Calculated properties

At the r²SCAN+rVV10 level, the reaction Cl(g) → Cl(surface) on TiN(111), with a full layer of O in the places of the next N, after adsorbing 9.7 Cl per nm² (0.93 nm² cell) (remark: not checked against measurements; a rebuilt layer, which a real surface needn't reach) shows a mean reaction energy between zero coverage and this coverage of -2.88 eV.
At the DFT-r2SCAN level, an Ag_Ge center in alpha-Ge (spin magnetic moments of 1 and 0 μB in charge states -2 and -3, respectively) (remark: one charge would lose its carrier to a band; such values missed their lab check) shows a lattice relaxation energy in charge state -2, starting from the relaxed structure of charge state -3 of 0.05 eV, a dimensionless Huang–Rhys coupling constant S for the defect relaxing in charge state -2 from its charge -3 geometry of 4.6, an effective phonon energy ħΩ in charge state -2, along the -2/-3 configuration coordinate of 11 meV, a lattice relaxation energy in charge state -3, starting from the relaxed structure of charge state -2 of 0.06 eV, a dimensionless Huang–Rhys coupling constant S for the defect relaxing in charge state -3 from its charge -2 geometry of 5.3 and an effective phonon energy ħΩ in charge state -3, along the -2/-3 configuration coordinate of 12 meV.
According to rev-vdW-DF2, CpH adsorbed on Al/Ni-terminated NiAl(110) precovered with 6.4 Al(CH3) per nm² (0.94 nm² cell) (remark: this method missed its lab check on clean surfaces) has an adsorption energy ΔE_ads (exothermic negative) of -0.26 eV.
At the scalar-relativistic ωB97M-V level, the argon–xenon neutral-atom pair in isolation (collision: head-on, energy: CM frame, electronic state: lowest found) (remark: the same calculation in r2SCAN missed its lab check on noble gases' repulsion below 80 eV) shows a closest-approach distance at 1000 eV of 0.602 angstrom and a closest-approach distance at 3000 eV of 0.4066 angstrom.
At the one-shot HSE06 on r²SCAN+rVV10 orbitals and geometries level, an unsupported (0001) slab of corundum-type α-Al2O3 (space group R-3c) containing 8 cation layers (indexed with a = 4.8 Å, b = 4.8 Å, c = 13.0 Å, coverage of 3 H2O per 20 Å² on each surface) (remark: not checked against measurements; sensitive to the arrangement of H) shows an ionisation energy change ΔIE from the bare film (bulk band-edge reference, two-face average) of -1.06 eV.
At the HSE06 on r²SCAN geometries level, an O atom (bonded to 4 In; 3.14 Å from the defect) at interstitial H (charge +1; as a hydroxyl; nearest metals Zn at 2.4 Å, Ga at 2.5 Å, Ga at 2.5 Å, In at 2.6 Å and In at 3.0 Å) in InGaZnO4 (amorphous, low density, 5.53 g/cm³) (remark: such values missed their lab check; a learned potential made the glass) shows a C_Q(¹⁷O) of 2.61 MHz.
At the DFT-HSE06 level, technetium incorporated on the hafnium sublattice in monoclinic hafnium(IV) oxide (in its lowest form at each charge) (remark: the supercell may bias an open shell's anisotropy; not checked against measurements) shows a dE_f/dε_∥ ((001) biaxial strain, tension positive, charge state -1, EF = E_VBM) of 6 meV/% and a slope of defect formation energy vs. tensile strain, uniaxial stress along [100], charge -1, Fermi level at the valence band edge of -53 meV/%.
According to HSE06 (partly with r²SCAN force constants) + T-matrix, Co on B's site in cubic BAs [F-43m] (charge -1, 3 unpaired electrons) (remark: not checked against measurements; leaves out scattering by the defect's spin or reorientation; from a small supercell, whose images affect the defect strongly) has a phonon-scattering resonance frequency f_res of 3.7 THz.
At the ωB97X-V level, the gas-phase oxidative addition Ru(C6H6) + H2O → RuH(C6H6)(OH) shows a Hirshfeld charge of Ru in the first reactant of 0.20 e.
According to DFT-PBEsol, O interstitial in an electrode/dielectric/electrode stack of (010)-oriented monoclinic HfO2 between W(110) (interface 1, 1.7 Å from the electrode's surface plane, 9.4×10¹³ /cm²) (remark: one site in one model; not checked against measurements) has an E_f at the electrode's EF (O2 molecule reference) of -4.88 eV.
At the CCSD(T) with measured sublimation enthalpies level, the reaction MoO2I2(g) + 4 BH3(g) → Mo(s) + 2 BH2OH(g) + 2 BH2I(g) + H2(g) shows an enthalpy of reaction at 298 K of -4.56 eV.
At the DFT-r2SCAN level, polar o-HfO2 co-doped on the cation sublattice with Y (12.5%) and Nb (12.5%) (stress-free cell, one SQS of composition Hf24Y4Nb4O64, uniform +P to -P reversal, polar ↔ spacer layers) (remark: not checked against measurements) shows a relative energy of the reversed state (initial state = 0, dopants not redistributed) of -6.3 meV per formula unit and a spontaneous polarization Ps (half the switched charge along c) of 50.1 μC cm⁻².